Computed values

At the PBE level, a neutral vacant Sn site (Va_Sn) in SnGe3 (P6_3mc) (32-atom cell, Sn-rich) shows a formation energy of 2.14 eV.
At the PET-OMAD-S (machine-learned potential) level, a neutral native H interstitial (H_i) in ScNbH2 (Pmmm) (32-atom cell, from the pure elements) shows a formation energy of -0.81 eV.
At the LDA level, a neutral Se-on-S antisite (site 3 of 4) in WSSe (P3m1) (36-atom cell, from the pure elements) (remark: doubtful: it includes the strain energy of another functional's geometry) shows a formation energy of 0.83 eV.
According to PBEsol, a neutral Ge-on-Si antisite defect (Ge_Si) (site 3 of 4) in SnGeSi4N8 (Pm) (28-atom cell, from the pure elements) has a formation energy of 2.23 eV.
According to PBE+D3(BJ), a neutral vacant Sb site (Va_Sb) (site 2 of 3) in ScSb3Se4Te2 (Cm) (30-atom cell, from the pure elements) has a formation energy of 2.00 eV.
According to revTPSS, a neutral Se-on-Hf antisite defect (Se_Hf) in Hf2ZrS4Se2 (C2/m) (27-atom cell, from the pure elements) (remark: doubtful: it includes the strain energy of another functional's geometry) has a formation energy of 5.39 eV.
According to MACE-MPA-0 (machine-learned potential), a neutral O interstitial in Mg (Fm-3m) (27-atom cell, from the pure elements) has a formation energy of -4.34 eV.
According to PBE+D3(BJ), a neutral vacant O site (Va_O) in hexagonal H2CdO2 (under +1% of biaxial strain in the (0001) plane (on the ordered crystal's own axes), 45-atom cell, from the pure elements) has a formation energy of 3.43 eV.
At the PBEsol level, a neutral Sb-on-Li antisite defect (Sb_Li) in LiSb (P4/mmm) (32-atom cell, Li-rich) (remark: doubtful) shows a formation energy of 2.65 eV.
At the PBE level, a neutral Sb-on-Te antisite (3-fold site) in a sheet of AsSbSTe2 (under +1.6% of biaxial strain in its plane, 35-atom cell, from the pure elements) shows a formation energy of 0.39 eV.
According to PBEsol, a neutral vacant Pt site (Va_Pt) in PtPdTe4 (P2_1/c) (24-atom cell, from the pure elements) has a formation energy of 0.89 eV.
According to PBE, a neutral native S interstitial (S_i) in Cd2SSe (R3m) (28-atom cell, from the pure elements) (remark: doubtful: it includes the strain energy of another functional's geometry) has a formation energy of 1.73 eV.
According to WC, a neutral native Ge interstitial (Ge_i) in Ge (P-3m1) (36-atom cell, from the pure elements) (remark: doubtful: it includes the strain energy of another functional's geometry) has a formation energy of 2.70 eV.
At the PBE level, a neutral N interstitial in HfZrCN (P4/mmm) (32-atom cell, from the pure elements) (remark: doubtful: it includes the strain energy of another functional's geometry) shows a formation energy of 2.84 eV.
At the SevenNet-l3i5 (machine-learned potential) level, a neutral Na vacancy in NaKCl2 (R-3m) (28-atom cell, from the pure elements) shows a formation energy of 3.62 eV.
At the PET-OMAD-S (machine-learned potential) level, a neutral vacant Mo site (Va_Mo) (site 1 of 2) in TiMo3S8 (P-6m2) (36-atom cell, from the pure elements) (remark: doubtful: it includes the strain energy of another functional's geometry) shows a formation energy of 6.49 eV.
According to PBE, a neutral vacant N site (Va_N) in AlN (36-atom cell, Al-rich) (remark: doubtful: it includes the strain energy of another functional's geometry) has a formation energy of 3.13 eV.
According to PW91, a neutral vacant Be site (Va_Be) (site 1 of 3) in Be12Pt (I4/mmm) (52-atom cell, Pt-rich) (remark: doubtful: it includes the strain energy of another functional's geometry) has a formation energy of 0.00 eV.
At the PBEsol level, a neutral F interstitial in VO2 (Pnma) (24-atom cell, V-rich) shows a formation energy of -2.59 eV.
According to PBE+D3(BJ), a neutral vacant Se site (Va_Se) (site 1 of 3) in Ga4Se3S (P3m1) (32-atom cell, from the pure elements) has a formation energy of 2.83 eV.
At the MACE-MPA-0 (machine-learned potential) level, a neutral Rb-on-Cs antisite defect (Rb_Cs) in CsRbH2 (R-3m) (28-atom cell, from the pure elements) shows a formation energy of 0.01 eV.
At the PBE level, a neutral Sc vacancy (site 1 of 2) in Sc4AlN5 (C2/m) (30-atom cell, from the pure elements) (remark: doubtful: it includes the strain energy of another functional's geometry) shows a formation energy of 8.97 eV.
According to PBE, a neutral P vacancy in wurtzite GaP (P63mc) (36-atom cell, Ga-rich) (remark: doubtful: it includes the strain energy of another functional's geometry) has a formation energy of 2.19 eV.
At the MACE-MPA-0 (machine-learned potential) level, a neutral Zn vacancy in ZnAl2S4 (Fd-3m) (28-atom cell, from the pure elements) shows a formation energy of 3.24 eV.
At the optB88-vdW level, a neutral Zr vacancy (site 1 of 3) in Hf2Zr3CN4 (Cm) (30-atom cell, from the pure elements) (remark: doubtful: it includes the strain energy of another functional's geometry) shows a formation energy of 5.37 eV.
According to PBE, a neutral vacant O site (Va_O) (site 2 of 4) in HfZr2TiO8 (Cmm2) (24-atom cell, from the pure elements) (remark: doubtful: it includes the strain energy of another functional's geometry) has a formation energy of 6.41 eV.
According to PBEsol, a neutral vacant F site (Va_F) (1-fold site) in Rb4GaVF12 (P-3m1) (36-atom cell, from the pure elements) has a formation energy of 3.09 eV.
At the PBE+D3 level, neutral H in an interstitial position (H_i) in LaCuOS (P4/nmm) (32-atom cell, from the pure elements) (remark: doubtful: it includes the strain energy of another functional's geometry) shows a formation energy of 2.42 eV.
According to LAK, a neutral Sn-on-Ge antisite defect (Sn_Ge) in GeSi3C3Sn (P3m1) (32-atom cell, from the pure elements) (remark: doubtful: it includes the strain energy of another functional's geometry) has a formation energy of 2.23 eV.
According to PBEsol, a neutral Ni vacancy in Fe6PtNi (P4/mmm) (32-atom cell, from the pure elements) has a formation energy of 1.74 eV.
According to PBE+D3(BJ), a neutral vacant Hf site (Va_Hf) in HfPtSSe3 (Pm) (24-atom cell, from the pure elements) has a formation energy of 6.73 eV.
According to PET-OMAD-S+D3(BJ) (machine-learned potential), a neutral Se-on-W antisite (site 4 of 4) in W4Se5Te3 (P3m1) (36-atom cell, from the pure elements) has a formation energy of 3.26 eV.